Simulation summary

low-density a-InGaZnO4 model with ρ = 4.75 g·cm⁻³, O atom (bonded to 1 Ga and 2 Zn at 1.77 to 1.96 Å), quenched structure 7, no defects; r²SCAN with semicore states (remark: such values missed their lab check; a learned potential made the glass); NQCC C_Q for ¹⁷O -4.43 MHz